According to r2SCAN+rVV10, the dimer-reconstructed Si(100)-(2×1) surface, each dimer atom capped by one H, after uptake of 3.4 HF nm⁻² (simulation cell with a 1.18 nm² cross-section parallel to the surface) (remark: a rebuilt layer, which a real surface needn't reach) has a Q_Bader (mean, before modification) of surface Si that ends up bonded to 1 added H of 0.51 e, a q_Si from Bader analysis, averaged over surface Si with 1 bonded added H, after modification of 1.21 e, a mean Si–Si back-bond length before modification, for back bonds that stay intact, surface Si bonded to 1 of the added H of 2.358 Å and a dbb(Si–Si), mean over intact back bonds, after modification, surface Si bonded to 1 added H of 2.337 Å.
At the r2SCAN+rVV10 level, AlN(10-10), with one F on each top Al and one H on each top N, after replacing 2.2 N per nm² by 3 F each (simulation cell with a 0.93 nm² cross-section parallel to the surface) (remark: a rebuilt layer, which a real surface needn't reach) shows a mean Bader charge before the modification, lifted surface Al bonded to 1 F of the added atoms of 2.53 e, a mean Bader charge after the modification, lifted surface Al bonded to 1 F of the added atoms of 2.60 e, an average pre-modification Al–N bond distance over the unbroken backbonds of lifted surface Al coordinated to 1 added F of 1.893 Å and a final mean length of the Al–N back bonds that survive modification, for surface Al lifted and bonded to 1 added F of 1.905 Å.
According to r2SCAN+rVV10, the initially clean α-Al2O3(0001) surface after adsorption of 7.3 HBr molecules per nm² (simulation cell with a 1.37 nm² cross-section parallel to the surface) (remark: a rebuilt layer, which a real surface needn't reach) has a mean Bader charge before the modification, lifted surface Al bonded to 4 Br of the added atoms of 2.55 e and a mean Bader charge after the modification, lifted surface Al bonded to 4 Br of the added atoms of 2.37 e.
According to r2SCAN+rVV10, initially clean Al(111) after adsorption of 4.8 S atoms per nm² (simulation cell with a 0.83 nm² cross-section parallel to the surface) has a Q_Bader (mean, before modification) of surface Al that ends up bonded to 1 added S of 0.01 e, a q_Al from Bader analysis, averaged over surface Al with 1 bonded added S, after modification of 0.54 e, a mean Al–Al back-bond length before modification, for back bonds that stay intact, surface Al bonded to 1 of the added S of 2.833 Å and a dbb(Al–Al), mean over intact back bonds, after modification, surface Al bonded to 1 added S of 2.820 Å.
At the r2SCAN+rVV10 level, initially bare α-quartz SiO2(0001), closed by siloxane bridges, after adsorbing 4.9 HF per nm² (1.44 nm² cell) (remark: a rebuilt layer, which a real surface needn't reach) shows a Q_Bader (mean, before modification) of surface O that ends up bonded to 1 added H of -1.67 e, a q_O from Bader analysis, averaged over surface O with 1 bonded added H, after modification of -1.46 e, a mean O–Si back-bond length before modification, for back bonds that stay intact, surface O bonded to 1 of the added H of 1.612 Å and a mean d(O–Si) of intact back bonds, post-modification, surface O with 1 added H of 1.623 Å.
According to r2SCAN+rVV10, the fluorinated rutile SnO2(110) surface (4.7 terminal and 4.7 bridging F per nm²) after adsorption of 3.1 HF per nm² (simulation cell with a 1.29 nm² cross-section parallel to the surface) (remark: a rebuilt layer, which a real surface needn't reach; sensitive to the slab's thickness) has a mean Bader charge before the modification, lifted surface Sn bonded to 4 F of the added atoms of 2.68 e, a mean Bader charge after the modification, lifted surface Sn bonded to 4 F of the added atoms of 2.81 e, a mean length of the intact back bonds to F before the modification (lifted surface Sn bonded to 4 F of the added atoms) of 2.080 Å and a mean length of the intact back bonds to F after the modification (lifted surface Sn bonded to 4 F of the added atoms) of 2.168 Å.
At the r2SCAN+rVV10 level, 4H-SiC(0001), with one H on each top Si atom, after adsorbing 8.1 H per nm² (simulation cell with a 0.98 nm² cross-section parallel to the surface) (remark: a rebuilt layer, which a real surface needn't reach; on the hexagonally stacked one of this polytype's two terraces) shows a Q_Bader (mean, before modification) of surface C that ends up bonded to 1 added H of -2.89 e, a q_C from Bader analysis, averaged over surface C with 1 bonded added H, after modification of -2.20 e, a mean C–Si back-bond length before modification, for back bonds that stay intact, surface C bonded to 1 of the added H of 1.883 Å and a mean d(C–Si) of intact back bonds, post-modification, surface C with 1 added H of 1.866 Å.
According to r2SCAN+rVV10, initially clean Cu(100) after adsorption of 3.9 I atoms per nm² (simulation cell with a 1.01 nm² cross-section parallel to the surface) has a Q_Bader (mean, before modification) of surface Cu that ends up bonded to 1 added I of -0.02 e, a q_Cu from Bader analysis, averaged over surface Cu with 1 bonded added I, after modification of 0.07 e, a mean Cu–Cu back-bond length before modification, for back bonds that stay intact, surface Cu bonded to 1 of the added I of 2.499 Å and a dbb(Cu–Cu), mean over intact back bonds, after modification, surface Cu bonded to 1 added I of 2.510 Å.
At the r2SCAN+rVV10 level, initially clean Ni(110) after adsorption of 11.8 H atoms per nm² (simulation cell with a 0.68 nm² cross-section parallel to the surface) (remark: its electronic state is in doubt) shows a Q_Bader (mean, before modification) of surface Ni that ends up bonded to 1 added H of -0.03 e, a q_Ni from Bader analysis, averaged over surface Ni with 1 bonded added H, after modification of 0.08 e, a mean Ni–Ni back-bond length before modification, for back bonds that stay intact, surface Ni bonded to 1 of the added H of 2.443 Å and a dbb(Ni–Ni), mean over intact back bonds, after modification, surface Ni bonded to 1 added H of 2.446 Å.
At the r2SCAN+rVV10 level, initially bare NiAl(110), after adsorbing 8.7 O per nm² (0.92 nm² cell) (remark: a rebuilt layer, which a real surface needn't reach; r2SCAN+rVV10's magnetism here may be an artefact) shows a Q_Bader (mean, before modification) of surface Al that ends up bonded to 1 added O of 1.76 e, a q_Al from Bader analysis, averaged over surface Al with 1 bonded added O, after modification of 1.95 e, a mean Al–Ni back-bond length before modification, for back bonds that stay intact, surface Al bonded to 1 of the added O of 2.491 Å and a mean d(Al–Ni) of intact back bonds, post-modification, surface Al with 1 added O of 2.549 Å.
According to r2SCAN+rVV10, Si0.5Ge0.5(100) with 19.6 O atoms per nm² adsorbed onto its 2×1 phase of doubly Cl-occupied dimers (one Cl on each atom) (simulation cell with a 1.23 nm² cross-section parallel to the surface) (remark: a rebuilt layer, which a real surface needn't reach; one random arrangement of the alloy) has a Q_Bader (mean, before modification) of surface Ge that ends up bonded to 1 added O of 0.20 e, a q_Ge from Bader analysis, averaged over surface Ge with 1 bonded added O, after modification of 0.88 e, a mean Ge–Ge back-bond length before modification, for back bonds that stay intact, surface Ge bonded to 1 of the added O of 2.445 Å and a dbb(Ge–Ge), mean over intact back bonds, after modification, surface Ge bonded to 1 added O of 2.674 Å.
According to r2SCAN+rVV10, initially bare amorphous HfO2, after replacing 10.0 O per nm² by 2 F each (1.20 nm² cell) (remark: a rebuilt layer, which a real surface needn't reach; one patch of a glass that a learned potential made; the slab may be too thin) has a Q_Bader (mean, before modification) of surface Hf that ends up bonded to 1 added F of 2.70 e, a q_Hf from Bader analysis, averaged over surface Hf with 1 bonded added F, after modification of 2.74 e, a mean Hf–O back-bond length before modification, for back bonds that stay intact, surface Hf bonded to 1 of the added F of 2.160 Å and a mean d(Hf–O) of intact back bonds, post-modification, surface Hf with 1 added F of 2.149 Å.